Computed values

Compound & Symmetry & System & Functional & Remark & Result \\
\hline
regular silicon-silicon bond near the interface of SiO2 on Si(001) & - & 0.2 Å into the amorphous SiO2 from interface 2, total charge 0, reaction: Si-Si + HF → Si-F + H-Si & HISS & one path at one site in one model; not checked against measurements & reaction energy -1.23 eV \\
amorphous InGaZnO4 & - & In atom (neighbours O at 2.03, 2.12 and 2.21 Å; nearest metal Ga at 3.00 Å; 3.94 Å from the defect) with the most spin in its sphere at an O vacancy holding one H (charge 0; as H on metal; the missing O was bonded to 3 In and 1 Zn; nearest metals In at 2.1 Å, Zn at 2.3 Å, In at 2.5 Å, In at 2.8 Å and Ga at 3.0 Å) & DFT-r2SCAN & a learned potential made the glass; this form is never the stable one in HSE06 & s-orbital spin population in the atom's PAW sphere 0.201 electrons; p contribution to the atom's net spin in its projector augmented-wave (PAW) sphere 0.092 electrons; l = 2 spin population in the atom's PAW augmentation sphere -0.003 electrons \\
reaction Si(CH3)(N(CH3)2)* → SiN(CH3)2* + CH3* on Mo(110) & - & - & r2SCAN+rVV10//rev-vdW-DF2 & the same calculation in rev-vdW-DF2 missed its lab check & barrier height from the adsorbed reactant to the transition state 0.92 eV \\
YPdGe & No. 44 & after r2SCAN structural relaxation, unit cell with a < c < b & DFT-r2SCAN & - & areal ballistic conductance for transport normal to the (111) plane 0.376 ×10¹⁵ S/m² \\
amorphous Si3N4 film surface with NH2 and NH site densities of 4.3 and 4.3 nm⁻², respectively & - & (cyclopentadienyl)tris(dimethylamido)hafnium adsorbed on a full inhibitor layer of 2,2,6,6-tetramethyl-3,5-heptanedione (enol) (bound by Hthd + NH2* → C11H19O2* + NH3; 1.7 per nm²), less one molecule per cell,, supercell area of 1.16 nm² & r2SCAN+rVV10 & one patch of a glass that a learned potential made; the reference layer relaxed to a lower form; the slab has a lower form & closest approach of the molecule's C to any inhibitor H atom 2.56 Å; height of the precursor Hf atom above the topmost heavy atom of the undisturbed layer 0.4 Å; Bader charge of the adsorbate 0.00 e \\
a-SiO2 (4.1 OH/nm²) & - & reaction O-[C3H9Si]* + AlCl3 → O-AlCl2* + [C3H9Si]Cl at a full inhibitor layer of (dimethylamino)trimethylsilane (bound by SiMe3(NMe2) + H* → SiC3H9* + C2H7N; 2.8 per nm²), 1.45 nm² periodic slab, gas held at 10 Pa & transition-state theory on optB88-vdW//r2SCAN+rVV10 & not checked against measurements; one patch of a glass that a learned potential made; the slab has a lower form; with estimated vibrations & Arrhenius activation energy E_a with the adsorbed state as initial state, T = 250 °C 1.15 eV; log10 of the first-order rate constant for reaction of the adsorbed species, in s⁻¹, at 250 °C 1.6; log10 of the backward rate constant (s⁻¹) at 250 °C 6.5; log10 of the reactive sticking coefficient at 250 °C -7.7 \\
α-quartz GeO2 & P3121 & vacancy of Ge, charge 0, atom: O with 2 O at 1.42 to 1.48 Å, part of the defect & PBEsol ΔSCF on r2SCAN geometries & such values missed their lab check & change in oxygen 1s binding energy from its perfect-crystal value 3.20 eV \\
gaseous VO(NH2) & - & name: amidooxovanadium & CCSD(T)//ωB97X-D3(BJ) & not checked against measurements & vertical ionization energy 7.84 eV; adiabatic ionization energy 7.22 eV; vertical first electron affinity 1.18 eV; adiabatic electron affinity 1.31 eV; vertical detachment energy (VDE) of the anion 1.32 eV \\
a rearranged form of bare monoclinic HfO2(001), after replacing 0.9 O per nm² by S & - & 1.05 nm² cell & r2SCAN+rVV10 & from a provisional projection & initial-state average ICOHP of the back bonds to O left unbroken, for surface Hf that gains 1 added S neighbours -5.12 eV; mean ICOHP of the intact Hf–O back bonds after modification, for surface Hf bonded to 1 added S -5.21 eV \\
MgZn7Se8 & No. 216 & Ti_Mg, chemically ordered alloy & DD-RSH-CAM & less sure for a partly filled d or f shell; this method missed its lab check & (+2/+1) level relative to the valence band maximum 0.37 eV; (+2/+1) level's depth below the conduction band minimum 2.83 eV; (+1/0) level relative to the valence band maximum 1.71 eV; (+1/0) level's depth below the conduction band minimum 1.50 eV \\
fluorine interstitial in the subsurface region of CoSi2(111) (Si-terminated) & - & weakest-bound F at 10.1 atoms/nm² (5/cell), most stable subsurface site at depth ≤ 2.58 Å, others still adsorbed & rev-vdW-DF2 & a whole plane shifted sideways, so it may depend on the slab's size; metastable, as a structure with a displaced host atom lies lower & maximum host-atom displacement induced by all F atoms in the cell 1.37 Å; F-induced host strain energy (supercell total for all F atoms) 3.84 eV \\
carborundum & No. 186 & Si interstitial at the C-core 30° basal Shockley partial dislocation, 4H polytype, Burgers vector 1/3⟨1-100⟩, line along ⟨11-20⟩, glide plane (0001), core structure: glide set, with its core atoms paired along the line, one defect per 12.3 Å of line & HSE06 on r2SCAN geometries & the same calculation in r2SCAN missed its lab check in Si; the core shifts or is rebuilt, so it depends on the defects' spacing & segregation energy from the bulk (charge state +2) to the dislocation core (charge state 0), Fermi level at mid-gap, sign chosen so that positive means attraction 5.74 eV; defect–dislocation binding energy for q = +2, positive for attraction 5.47 eV; defect–dislocation binding energy for q = 0, positive for attraction 6.93 eV \\
ZrSi & Cmcm & Zr vacancy & RPBE & the same calculation in r2SCAN missed its lab check on diffusion in compounds; a lower path may exist & activation energy for migration along [100] 3.17 eV; Q_a (E_f + E_m), stoichiometric crystal at 300 °C 5.27 eV; migration energy E_m (∥ b) 4.49 eV; activation energy Q for diffusion ∥ b, defect formation energy plus migration barrier, stoichiometric compound at 300 °C 6.59 eV; migration energy E_m (∥ c) 3.17 eV; E_a of diffusion along [001], formation energy included, stoichiometric material at 300 °C 5.27 eV \\
t-HfO2 (101) slab in vacuum (P42/nmc, 6 cation layers) & - & indexing cell: 3.6 × 3.6 × 5.2 Å, surfaces: bare, defects per 45 Å² cell: 2 Sm_Hf and 1 V_O, dopant position: outermost cation layer & one-shot HSE06 on r2SCAN+rVV10 orbitals and geometries & the same calculation in r2SCAN+rVV10 missed its lab check; the doped film is only metastable; the doped film is only metastable with the dopants in the middle & segregation energy from the film's middle (negative if favorable) -0.851 eV per Sm \\
Si–F bond-breaking reaction of Si(OH)2F-F with water in the aqueous phase & - & associative mechanism, in pure water, 3 extra water molecules treated explicitly & ωB97M-V/C-PCM//B3LYP-D4 & this method missed its lab check; the change with temperature is unreliable & log10 of the Eyring rate constant per bond (s⁻¹) in pure water at 80 °C 3.2; log10 of the Eyring rate constant per bond (s⁻¹) in pure water at 160 °C 3.4 \\
Me-amd loss from adsorbed Al(Me-amd)(C2H5), giving Al(C2H5)* + Me-amd*, on Al/Rh-terminated RhAl(110) & - & Me-amd: N,N'-dimethylacetamidinate & optB88-vdW//rev-vdW-DF2 & the same calculation in rev-vdW-DF2 missed its lab check & barrier height from the adsorbed reactant to the transition state 0.43 eV \\